Relaxed structures from a DFT study of a neutral Al atom on Si's site in clean Si(001)-2×1, strained by +1.5% in its plane

They can include metastable forms and reference structures, such as a clean host or a free molecule. Learned potentials proposed many of the starting structures, and made any amorphous part.

A slab (AlH32Si223, net moment 1 μB), relaxed in r2SCAN+rVV10 with the first 64 atoms held:
256
Lattice="15.6054 0 0 0 15.6054 0 0 0 32.5" pbc="T T F"
H 1.144 1.951 6
H 2.758 1.951 6
H 5.045 1.951 6
H 6.659 1.951 6
H 8.946 1.951 6
H 10.56 1.951 6
H 12.848 1.951 6
H 14.462 1.951 6
H 1.144 5.852 6
H 2.758 5.852 6
H 5.045 5.852 6
H 6.659 5.852 6
H 8.946 5.852 6
H 10.56 5.852 6
H 12.848 5.852 6
H 14.462 5.852 6
H 1.144 9.753 6
H 2.758 9.753 6
H 5.045 9.753 6
H 6.659 9.753 6
H 8.946 9.753 6
H 10.56 9.753 6
H 12.848 9.753 6
H 14.462 9.753 6
H 1.144 13.655 6
H 2.758 13.655 6
H 5.045 13.655 6
H 6.659 13.655 6
H 8.946 13.655 6
H 10.56 13.655 6
H 12.848 13.655 6
H 14.462 13.655 6
Si 0 1.951 6.955
Si 3.901 1.951 6.955
Si 7.803 1.951 6.955
Si 11.704 1.951 6.955
Si 0 5.852 6.955
Si 3.901 5.852 6.955
Si 7.803 5.852 6.955
Si 11.704 5.852 6.955
Si 0 9.753 6.955
Si 3.901 9.753 6.955
Si 7.803 9.753 6.955
Si 11.704 9.753 6.955
Si 0 13.655 6.955
Si 3.901 13.655 6.955
Si 7.803 13.655 6.955
Si 11.704 13.655 6.955
Si 0 0 8.3
Si 3.901 0 8.3
Si 7.803 0 8.3
Si 11.704 0 8.3
Si 0 3.901 8.3
Si 3.901 3.901 8.3
Si 7.803 3.901 8.3
Si 11.704 3.901 8.3
Si 0 7.803 8.3
Si 3.901 7.803 8.3
Si 7.803 7.803 8.3
Si 11.704 7.803 8.3
Si 0 11.704 8.3
Si 3.901 11.704 8.3
Si 7.803 11.704 8.3
Si 11.704 11.704 8.3
Si 1.951 0 9.639
Si 5.852 0 9.646
Si 9.753 0 9.639
Si 13.655 0 9.642
Si 1.951 3.901 9.639
Si 5.852 3.902 9.647
Si 9.754 3.901 9.64
Si 13.655 3.901 9.646
Si 1.95 7.803 9.639
Si 5.852 7.803 9.647
Si 9.753 7.803 9.64
Si 13.655 7.803 9.646
Si 1.951 11.704 9.639
Si 5.852 11.704 9.647
Si 9.754 11.704 9.64
Si 13.655 11.704 9.646
Si 9.752 1.95 10.981
Si 13.655 1.947 10.988
Si 1.951 1.95 10.979
Si 5.851 1.95 10.992
Si 1.952 5.852 10.98
Si 5.852 5.852 10.994
Si 9.753 5.852 10.981
Si 13.655 5.852 10.992
Si 1.952 9.753 10.98
Si 5.852 9.753 10.994
Si 9.753 9.754 10.981
Si 13.655 9.753 10.992
Si 1.952 13.655 10.979
Si 5.852 13.655 10.992
Si 9.753 13.656 10.981
Si 13.655 13.658 10.988
Si 0.006 1.948 12.325
Si 11.699 1.947 12.326
Si 3.894 1.951 12.33
Si 7.808 1.95 12.331
Si 0.008 5.851 12.329
Si 3.893 5.853 12.331
Si 7.81 5.852 12.331
Si 11.697 5.853 12.329
Si 0.008 9.753 12.329
Si 3.893 9.753 12.331
Si 7.81 9.753 12.331
Si 11.697 9.753 12.329
Si 0.006 13.657 12.325
Si 3.894 13.655 12.33
Si 7.808 13.654 12.331
Si 11.699 13.659 12.326
Si 0.018 0 13.673
Si 3.894 0 13.676
Si 7.814 0 13.675
Si 11.697 0.001 13.676
Si 0.005 3.896 13.667
Si 3.887 3.901 13.674
Si 7.808 3.9 13.675
Si 11.692 3.897 13.666
Si 0.017 7.802 13.673
Si 3.894 7.803 13.677
Si 7.816 7.802 13.676
Si 11.696 7.803 13.675
Si 0.005 11.708 13.667
Si 3.887 11.705 13.674
Si 7.809 11.705 13.675
Si 11.692 11.709 13.666
Si 1.956 0 15.047
Si 5.854 0 14.999
Si 9.755 0 15.043
Si 13.664 0 14.993
Si 1.941 3.896 15.034
Si 5.845 3.906 14.997
Si 9.755 3.896 15.033
Si 13.65 3.902 14.989
Si 1.954 7.803 15.045
Si 5.857 7.803 14.998
Si 9.757 7.803 15.044
Si 13.662 7.803 14.991
Si 1.941 11.709 15.034
Si 5.845 11.7 14.997
Si 9.755 11.709 15.033
Si 13.65 11.704 14.989
Si 5.85 1.954 16.33
Si 13.656 1.953 16.324
Si 5.853 5.854 16.334
Si 13.655 5.851 16.325
Si 5.853 9.752 16.334
Si 13.655 9.754 16.324
Si 5.85 13.651 16.33
Si 13.656 13.652 16.324
Si 1.955 1.953 16.401
Si 9.748 1.951 16.395
Si 1.949 5.84 16.388
Si 9.755 5.841 16.386
Si 1.949 9.765 16.388
Si 9.755 9.765 16.386
Si 1.955 13.653 16.4
Si 9.748 13.654 16.395
Si 11.74 1.949 17.698
Si 3.941 1.956 17.718
Si 7.761 1.955 17.711
Si 15.571 1.956 17.705
Si 3.925 5.858 17.699
Si 7.78 5.858 17.698
Si 11.741 5.855 17.7
Si 15.569 5.853 17.704
Si 3.925 9.747 17.698
Si 7.78 9.748 17.699
Si 11.741 9.75 17.7
Si 15.568 9.753 17.703
Si 3.94 13.649 17.719
Si 7.761 13.65 17.711
Si 11.74 13.655 17.697
Si 15.571 13.651 17.705
Si 7.72 0 19.049
Si 11.73 -0.001 19.042
Si 15.525 0 19.04
Si 11.777 3.9 19.035
Si 3.904 7.802 19.031
Si 7.75 7.803 19.027
Si 11.776 11.704 19.035
Si 3.942 0 19.061
Si 3.994 3.915 19.059
Si 7.767 3.908 19.053
Si 15.577 3.908 19.057
Si 11.732 7.803 19.055
Si 15.511 7.803 19.052
Si 3.994 11.69 19.058
Si 7.766 11.697 19.053
Si 15.576 11.698 19.056
Si 1.909 7.805 20.25
Si 1.917 0.002 20.265
Si 9.719 -0.001 20.27
Si 1.992 3.903 20.281
Si 9.784 3.903 20.267
Si 9.721 7.803 20.265
Si 1.991 11.705 20.279
Si 9.784 11.702 20.268
Si 5.831 -0.001 20.529
Si 13.623 -0.001 20.494
Si 5.889 3.887 20.537
Si 13.674 3.892 20.495
Si 13.618 7.802 20.498
Si 5.889 11.718 20.537
Si 13.673 11.714 20.495
Al 5.82 7.802 20.557
Si 1.947 1.95 21.591
Si 9.759 1.953 21.578
Si 1.971 5.874 21.597
Si 9.741 5.851 21.588
Si 1.969 9.736 21.596
Si 9.74 9.754 21.588
Si 1.948 13.658 21.588
Si 9.759 13.652 21.58
Si 5.869 1.941 21.913
Si 13.644 1.943 21.887
Si 13.609 5.845 21.877
Si 13.608 9.761 21.877
Si 5.868 13.663 21.913
Si 13.644 13.661 21.888
Si 5.878 5.785 21.967
Si 5.876 9.819 21.968
Si 0.096 1.825 23.112
Si 7.944 1.854 23.134
Si 3.787 2.034 23.126
Si 11.59 2.047 23.114
Si 11.568 5.735 23.124
Si 0.066 5.869 23.081
Si 0.066 9.738 23.081
Si 11.567 9.87 23.125
Si 3.785 13.565 23.127
Si 11.59 13.555 23.117
Si 7.943 13.749 23.134
Si 0.099 13.779 23.109
Si 3.821 5.704 23.154
Si 7.933 5.911 23.166
Si 7.931 9.692 23.166
Si 3.816 9.904 23.151
Si 10.715 -0.001 23.849
Si 0.971 3.853 23.864
Si 8.855 3.886 23.896
Si 3.076 7.802 23.866
Si 10.72 7.802 23.856
Si 8.852 11.717 23.896
Si 0.981 11.752 23.86
Si 2.879 15.602 23.851
Si 0.782 7.803 24.2
Si 8.494 -0.001 24.537
Si 3.188 3.871 24.533
Si 8.502 7.802 24.517
Si 3.194 11.731 24.548
Si 0.648 -0.002 24.551
Si 11.088 3.881 24.557
Si 11.085 11.722 24.56

A slab (AlH32Si223, net moment 1 μB), relaxed in r2SCAN+rVV10 with the first 64 atoms held:
256
Lattice="15.6054 0 0 0 15.6054 0 0 0 32.5" pbc="T T F"
H 1.144 1.951 6
H 2.758 1.951 6
H 5.045 1.951 6
H 6.659 1.951 6
H 8.946 1.951 6
H 10.56 1.951 6
H 12.848 1.951 6
H 14.462 1.951 6
H 1.144 5.852 6
H 2.758 5.852 6
H 5.045 5.852 6
H 6.659 5.852 6
H 8.946 5.852 6
H 10.56 5.852 6
H 12.848 5.852 6
H 14.462 5.852 6
H 1.144 9.753 6
H 2.758 9.753 6
H 5.045 9.753 6
H 6.659 9.753 6
H 8.946 9.753 6
H 10.56 9.753 6
H 12.848 9.753 6
H 14.462 9.753 6
H 1.144 13.655 6
H 2.758 13.655 6
H 5.045 13.655 6
H 6.659 13.655 6
H 8.946 13.655 6
H 10.56 13.655 6
H 12.848 13.655 6
H 14.462 13.655 6
Si 0 1.951 6.955
Si 3.901 1.951 6.955
Si 7.803 1.951 6.955
Si 11.704 1.951 6.955
Si 0 5.852 6.955
Si 3.901 5.852 6.955
Si 7.803 5.852 6.955
Si 11.704 5.852 6.955
Si 0 9.753 6.955
Si 3.901 9.753 6.955
Si 7.803 9.753 6.955
Si 11.704 9.753 6.955
Si 0 13.655 6.955
Si 3.901 13.655 6.955
Si 7.803 13.655 6.955
Si 11.704 13.655 6.955
Si 0 0 8.3
Si 3.901 0 8.3
Si 7.803 0 8.3
Si 11.704 0 8.3
Si 0 3.901 8.3
Si 3.901 3.901 8.3
Si 7.803 3.901 8.3
Si 11.704 3.901 8.3
Si 0 7.803 8.3
Si 3.901 7.803 8.3
Si 7.803 7.803 8.3
Si 11.704 7.803 8.3
Si 0 11.704 8.3
Si 3.901 11.704 8.3
Si 7.803 11.704 8.3
Si 11.704 11.704 8.3
Si 1.952 0 9.639
Si 5.853 0 9.647
Si 9.754 0 9.639
Si 13.653 0 9.647
Si 1.951 3.901 9.639
Si 5.853 3.901 9.646
Si 9.753 3.902 9.639
Si 13.654 3.901 9.646
Si 1.951 7.803 9.637
Si 5.853 7.803 9.645
Si 9.754 7.803 9.638
Si 13.654 7.803 9.645
Si 1.951 11.704 9.639
Si 5.853 11.704 9.646
Si 9.753 11.704 9.639
Si 13.654 11.704 9.646
Si 1.952 1.951 10.979
Si 5.854 1.951 10.994
Si 9.753 1.951 10.98
Si 13.652 1.951 10.993
Si 1.95 5.853 10.977
Si 5.854 5.853 10.992
Si 9.753 5.853 10.978
Si 13.652 5.853 10.992
Si 1.951 9.752 10.977
Si 5.854 9.753 10.992
Si 9.753 9.753 10.978
Si 13.653 9.753 10.992
Si 1.952 13.654 10.979
Si 5.854 13.654 10.994
Si 9.753 13.654 10.98
Si 13.652 13.654 10.993
Si 0.007 1.949 12.326
Si 3.896 1.952 12.329
Si 7.813 1.952 12.333
Si 11.693 1.953 12.333
Si 0.007 5.853 12.325
Si 3.894 5.854 12.325
Si 7.812 5.854 12.33
Si 11.694 5.854 12.33
Si 0.007 9.751 12.325
Si 3.894 9.752 12.325
Si 7.812 9.751 12.33
Si 11.694 9.752 12.33
Si 0.007 13.655 12.327
Si 3.896 13.653 12.33
Si 7.813 13.652 12.333
Si 11.693 13.652 12.333
Si 0.006 0 13.672
Si 3.887 0 13.672
Si 7.812 0 13.675
Si 11.685 0 13.674
Si 0.013 3.902 13.666
Si 3.896 3.907 13.67
Si 7.822 3.906 13.676
Si 11.691 3.906 13.677
Si 0.007 7.802 13.671
Si 3.89 7.803 13.671
Si 7.815 7.802 13.678
Si 11.686 7.803 13.676
Si 0.013 11.703 13.666
Si 3.896 11.699 13.67
Si 7.822 11.699 13.676
Si 11.692 11.7 13.677
Si 1.946 0 15.039
Si 5.848 0 14.991
Si 9.748 0 15.049
Si 13.647 0 14.989
Si 1.953 3.904 15.031
Si 5.86 3.913 14.989
Si 13.659 3.905 14.986
Si 1.948 7.803 15.035
Si 5.85 7.803 14.994
Si 13.648 7.803 14.99
Si 1.953 11.702 15.031
Si 5.86 11.692 14.99
Si 13.66 11.7 14.986
Si 9.756 3.915 15.055
Si 9.75 7.803 15.054
Si 9.756 11.69 15.055
Si 5.848 1.96 16.313
Si 13.65 1.954 16.317
Si 5.866 5.858 16.334
Si 13.651 5.852 16.322
Si 5.867 9.746 16.335
Si 13.652 9.753 16.322
Si 5.848 13.645 16.313
Si 13.65 13.651 16.316
Si 1.946 1.957 16.387
Si 9.75 1.957 16.399
Si 1.952 5.851 16.386
Si 9.755 5.863 16.424
Si 9.756 9.742 16.424
Si 1.952 9.755 16.386
Si 1.947 13.649 16.387
Si 9.75 13.648 16.399
Si 3.936 1.96 17.691
Si 7.754 1.967 17.697
Si 11.742 1.96 17.703
Si 15.562 1.956 17.693
Si 3.94 5.852 17.692
Si 7.767 5.885 17.741
Si 11.754 5.87 17.722
Si 15.57 5.857 17.692
Si 7.768 9.72 17.741
Si 11.755 9.734 17.722
Si 3.94 9.753 17.692
Si 15.57 9.75 17.692
Si 3.936 13.646 17.691
Si 7.754 13.639 17.697
Si 11.742 13.645 17.703
Si 15.563 13.65 17.693
Si 3.962 0 19.016
Si 7.735 0 19.01
Si 11.773 -0.001 19.03
Si 15.566 0 19.027
Si 3.931 3.908 19.043
Si 15.523 3.91 19.034
Si 0 7.803 19.04
Si 3.968 7.803 19.028
Si 3.932 11.698 19.043
Si 15.523 11.697 19.034
Si 7.72 3.918 19.051
Si 11.741 3.913 19.052
Si 11.843 7.803 19.09
Si 7.721 11.687 19.052
Si 11.742 11.692 19.051
Si 7.776 7.802 19.15
Si 1.971 0 20.249
Si 9.743 -0.001 20.212
Si 1.914 3.905 20.258
Si 9.723 3.863 20.268
Si 1.994 7.803 20.26
Si 1.915 11.702 20.258
Si 9.725 11.74 20.268
Si 5.851 0.001 20.472
Si 13.681 0.001 20.484
Si 5.819 3.912 20.51
Si 13.632 3.911 20.506
Si 5.833 7.803 20.495
Al 9.86 7.799 20.479
Si 13.744 7.803 20.5
Si 5.819 11.694 20.509
Si 13.633 11.695 20.506
Si 9.741 1.904 21.518
Si 9.743 13.699 21.518
Si 1.94 1.949 21.564
Si 1.95 5.853 21.575
Si 1.951 9.753 21.574
Si 1.941 13.657 21.564
Si 9.769 5.624 21.795
Si 9.77 9.975 21.791
Si 5.814 1.942 21.865
Si 13.661 1.95 21.869
Si 5.812 5.87 21.898
Si 13.688 5.864 21.902
Si 5.812 9.736 21.898
Si 13.688 9.743 21.901
Si 5.813 13.664 21.865
Si 13.662 13.657 21.869
Si 11.567 1.877 23.016
Si 7.891 2.01 23.041
Si 7.891 13.599 23.04
Si 11.568 13.733 23.017
Si 3.763 1.843 23.105
Si 0.113 2.052 23.105
Si 0.135 5.748 23.124
Si 3.763 5.959 23.126
Si 3.763 9.648 23.126
Si 0.136 9.857 23.123
Si 0.114 13.553 23.104
Si 3.763 13.764 23.106
Si 7.834 5.888 23.175
Si 11.695 6.041 23.235
Si 11.695 9.569 23.235
Si 7.836 9.718 23.173
Si 0.994 0 23.831
Si 8.821 0.002 23.791
Si 2.9 3.899 23.844
Si 10.829 3.996 23.781
Si 10.83 11.615 23.78
Si 2.9 11.709 23.843
Si 1.006 7.802 23.857
Si 8.654 7.803 24.228
Si 8.521 3.926 24.285
Si 8.522 11.682 24.279
Si 3.218 0.001 24.528
Si 11.038 0.003 24.454
Si 0.677 3.892 24.525
Si 3.227 7.803 24.547
Si 0.677 11.714 24.524
Si 11.029 7.805 24.666

A slab (AlH32Si223, net moment 3 μB), relaxed in r2SCAN+rVV10 with the first 64 atoms held:
256
Lattice="15.6054 0 0 0 15.6054 0 0 0 32.5" pbc="T T F"
H 1.144 1.951 6
H 2.758 1.951 6
H 5.045 1.951 6
H 6.659 1.951 6
H 8.946 1.951 6
H 10.56 1.951 6
H 12.848 1.951 6
H 14.462 1.951 6
H 1.144 5.852 6
H 2.758 5.852 6
H 5.045 5.852 6
H 6.659 5.852 6
H 8.946 5.852 6
H 10.56 5.852 6
H 12.848 5.852 6
H 14.462 5.852 6
H 1.144 9.753 6
H 2.758 9.753 6
H 5.045 9.753 6
H 6.659 9.753 6
H 8.946 9.753 6
H 10.56 9.753 6
H 12.848 9.753 6
H 14.462 9.753 6
H 1.144 13.655 6
H 2.758 13.655 6
H 5.045 13.655 6
H 6.659 13.655 6
H 8.946 13.655 6
H 10.56 13.655 6
H 12.848 13.655 6
H 14.462 13.655 6
Si 0 1.951 6.955
Si 3.901 1.951 6.955
Si 7.803 1.951 6.955
Si 11.704 1.951 6.955
Si 0 5.852 6.955
Si 3.901 5.852 6.955
Si 7.803 5.852 6.955
Si 11.704 5.852 6.955
Si 0 9.753 6.955
Si 3.901 9.753 6.955
Si 7.803 9.753 6.955
Si 11.704 9.753 6.955
Si 0 13.655 6.955
Si 3.901 13.655 6.955
Si 7.803 13.655 6.955
Si 11.704 13.655 6.955
Si 0 0 8.3
Si 3.901 0 8.3
Si 7.803 0 8.3
Si 11.704 0 8.3
Si 0 3.901 8.3
Si 3.901 3.901 8.3
Si 7.803 3.901 8.3
Si 11.704 3.901 8.3
Si 0 7.803 8.3
Si 3.901 7.803 8.3
Si 7.803 7.803 8.3
Si 11.704 7.803 8.3
Si 0 11.704 8.3
Si 3.901 11.704 8.3
Si 7.803 11.704 8.3
Si 11.704 11.704 8.3
Si 1.95 0 9.639
Si 5.853 0 9.647
Si 9.753 0 9.639
Si 13.654 0 9.647
Si 1.951 3.902 9.639
Si 5.853 3.902 9.646
Si 9.754 3.902 9.639
Si 13.654 3.902 9.646
Si 1.951 7.803 9.638
Si 5.853 7.803 9.646
Si 9.753 7.803 9.638
Si 13.654 7.803 9.646
Si 1.951 11.704 9.639
Si 5.853 11.704 9.646
Si 9.754 11.704 9.639
Si 13.654 11.704 9.646
Si 1.95 1.951 10.978
Si 5.855 1.951 10.993
Si 9.753 1.951 10.979
Si 13.652 1.951 10.993
Si 1.951 5.853 10.978
Si 5.854 5.853 10.992
Si 9.753 5.853 10.979
Si 13.653 5.853 10.992
Si 1.951 9.753 10.978
Si 5.854 9.753 10.992
Si 9.753 9.753 10.979
Si 13.653 9.753 10.992
Si 1.95 13.654 10.978
Si 5.854 13.654 10.993
Si 9.753 13.654 10.979
Si 13.652 13.654 10.993
Si 0.006 1.951 12.327
Si 3.895 1.951 12.327
Si 7.813 1.953 12.332
Si 11.694 1.953 12.332
Si 0.007 5.853 12.327
Si 3.895 5.854 12.327
Si 7.812 5.853 12.331
Si 11.694 5.854 12.331
Si 0.007 9.751 12.326
Si 3.895 9.752 12.327
Si 7.813 9.752 12.33
Si 11.694 9.751 12.33
Si 0.006 13.654 12.327
Si 3.895 13.655 12.327
Si 7.813 13.652 12.332
Si 11.694 13.653 12.332
Si 0.013 0 13.67
Si 3.895 0 13.67
Si 7.821 0 13.672
Si 11.694 0 13.673
Si 0.006 3.903 13.669
Si 3.89 3.902 13.669
Si 7.815 3.904 13.677
Si 11.684 3.905 13.675
Si 0.011 7.802 13.672
Si 3.896 7.803 13.673
Si 7.821 7.802 13.676
Si 11.692 7.803 13.678
Si 0.006 11.701 13.669
Si 3.89 11.704 13.669
Si 7.815 11.7 13.677
Si 11.684 11.701 13.675
Si 1.955 0 15.037
Si 5.859 0 14.987
Si 9.758 0 15.046
Si 13.658 0 14.989
Si 1.948 3.903 15.032
Si 5.85 3.905 14.99
Si 13.648 3.908 14.987
Si 1.953 7.803 15.036
Si 5.859 7.803 14.992
Si 13.657 7.803 14.994
Si 1.947 11.703 15.032
Si 5.849 11.701 14.99
Si 13.648 11.697 14.987
Si 9.75 3.913 15.055
Si 9.756 7.803 15.053
Si 9.749 11.693 15.055
Si 5.856 1.951 16.318
Si 13.655 1.956 16.314
Si 5.859 5.853 16.326
Si 13.644 5.853 16.329
Si 5.859 9.752 16.326
Si 13.643 9.752 16.329
Si 13.655 13.648 16.315
Si 5.856 13.654 16.318
Si 1.953 1.954 16.386
Si 9.754 1.955 16.399
Si 1.95 5.85 16.387
Si 9.752 5.862 16.422
Si 9.751 9.744 16.422
Si 1.95 9.755 16.387
Si 1.953 13.651 16.386
Si 9.754 13.65 16.398
Si 3.942 1.953 17.693
Si 7.764 1.955 17.705
Si 11.748 1.96 17.7
Si 15.569 1.956 17.689
Si 3.938 5.854 17.692
Si 7.757 5.874 17.728
Si 11.744 5.877 17.73
Si 15.566 5.852 17.692
Si 7.757 9.732 17.727
Si 11.743 9.727 17.731
Si 3.938 9.751 17.692
Si 15.566 9.755 17.692
Si 11.748 13.644 17.7
Si 3.942 13.652 17.693
Si 7.764 13.651 17.705
Si 15.569 13.65 17.689
Si 3.937 0 19.03
Si 7.736 0 19.044
Si 11.759 -0.001 19.026
Si 15.539 0 19.02
Si 3.981 3.905 19.033
Si 7.763 3.908 19.049
Si 11.78 3.912 19.049
Si 15.576 3.903 19.038
Si 3.906 7.803 19.037
Si 15.539 7.803 19.029
Si 3.982 11.7 19.033
Si 7.763 11.698 19.049
Si 15.575 11.703 19.039
Si 7.685 7.803 19.103
Si 11.743 7.802 19.119
Si 11.779 11.693 19.051
Si 9.757 15.603 20.247
Si 1.925 0 20.251
Si 9.775 3.85 20.269
Si 1.985 3.902 20.257
Si 1.911 7.803 20.256
Si 1.985 11.704 20.257
Si 9.774 11.751 20.271
Si 5.821 0 20.489
Si 13.648 0 20.479
Si 5.872 3.903 20.504
Si 13.687 3.902 20.5
Si 5.769 7.803 20.495
Al 9.693 7.798 20.476
Si 13.666 7.803 20.488
Si 5.872 11.703 20.504
Si 13.687 11.705 20.501
Si 1.955 1.949 21.566
Si 9.752 1.912 21.552
Si 1.948 5.853 21.57
Si 1.948 9.753 21.57
Si 1.955 13.657 21.566
Si 9.75 13.689 21.553
Si 9.734 9.957 21.75
Si 9.733 5.639 21.752
Si 5.839 1.947 21.876
Si 13.689 1.943 21.873
Si 5.811 5.859 21.889
Si 13.697 5.859 21.879
Si 5.812 9.748 21.89
Si 13.697 9.747 21.879
Si 5.839 13.659 21.877
Si 13.688 13.664 21.873
Si 0.135 1.842 23.11
Si 7.92 1.859 23.052
Si 11.615 1.991 23.06
Si 3.78 2.051 23.106
Si 3.762 5.748 23.118
Si 11.669 5.805 23.141
Si 0.135 5.956 23.12
Si 0.135 9.65 23.12
Si 11.668 9.803 23.142
Si 3.762 9.86 23.118
Si 3.78 13.555 23.107
Si 11.614 13.62 23.06
Si 0.135 13.764 23.111
Si 7.919 13.75 23.056
Si 7.821 5.998 23.191
Si 7.823 9.613 23.19
Si 10.646 7.805 23.737
Si 2.902 0 23.836
Si 10.665 0.003 23.799
Si 1.004 3.897 23.84
Si 8.643 3.951 23.81
Si 2.892 7.804 23.848
Si 1.003 11.708 23.841
Si 8.639 11.66 23.818
Si 10.945 3.893 24.287
Si 10.943 11.717 24.284
Si 0.678 0 24.536
Si 8.45 0.003 24.502
Si 3.226 3.894 24.526
Si 0.67 7.803 24.541
Si 3.226 11.713 24.528
Si 8.467 7.805 24.594
